First-principles data

ZrTi2 (11-21) [P6/mmm] was studied in r²SCAN, where its E_surf equals 2.0 J/m2.

The (01-12) surface of Zn2Ti5N3 [R-3m] was studied in r²SCAN, where its E_surf equals 1.7 J/m2.

Fe2CuGe2 (011) [Pmma] was studied in r²SCAN, where its E_surf equals 1.5 J/m2.

Within r²SCAN, the (103) surface of SrPd2Zn2 [I4/mmm] is found to have an E_surf of 0.9 J/m2.

The (1-11) surface plane of bismuth triazide (Bi(N3)3) [P-1] was studied in r²SCAN, where its E_surf equals 0.2 J/m2.

Within r²SCAN, Ca3GeN3 (3-2-12) [R-3] is found to have an E_surf of 0.9 J/m2.

Within r²SCAN+rVV10, SrPd3Bi2 (20-1) [C2/m] is found to have an E_surf of 0.8 J/m2.

HgZnTe2 (100) [P-4m2] was studied in r²SCAN+rVV10, where its E_surf equals 0.3 J/m2.

Within GGA-PBEsol, TiNb4Mo3 (01-18) [R-3m] is found to have an E_surf of 2.6 J/m2.

C40 chromium disilicide (0001) [P6222] (spin polarisation off) was studied in GGA-PBEsol, where its E_surf equals 2.2 J/m2.

The (10-11) surface of Nb5Ge3C [P63/mcm] was studied in r²SCAN, where its E_surf equals 2.1 J/m2.

Within r²SCAN, Ca2ScPt7P3 (116) [I-4m2] is found to have an E_surf of 1.2 J/m2.

InGa2AlO6 (011) [Pna21] was studied in r²SCAN, where its E_surf equals 1.2 J/m2.

Li2Cd5O5 (011) [Amm2] was studied in r²SCAN, where its E_surf equals 0.8 J/m2.

Nb2Ru6B (331) [Fm-3m] was studied in r²SCAN, where its E_surf equals 3.0 J/m2.

The (11-23) surface of Ca2Hf7O16 [R-3] was studied in r²SCAN, where its E_surf equals 1.1 J/m2.

Ta3C2O (310) [C2/m] was studied in r²SCAN, where its E_surf equals 1.7 J/m2.

The (211) surface of B2 PdAl [Pm-3m] was studied in r²SCAN, where its E_surf equals 1.5 J/m2.

Ta2Ni3S8 (110) [Pbam] (spin polarisation off) was studied in r²SCAN, where its E_surf equals 0.2 J/m2.

Within r²SCAN, C49 zirconium disilicide (111) is found to have an E_surf of 1.5 J/m2.

columbite-type nickel niobate (310) was studied in r²SCAN+U, where its E_surf equals 1.1 J/m2.

CrPd2Cu (212) [P4/mmm] was studied in r²SCAN, where its E_surf equals 1.7 J/m2.

scheelite-type silver pertechnetate (112) was studied in r²SCAN+rVV10, where its E_surf equals 0.4 J/m2.

CaSmMgNbO6 (11-3) [Pc] was studied in r²SCAN, where its E_surf equals 1.4 J/m2.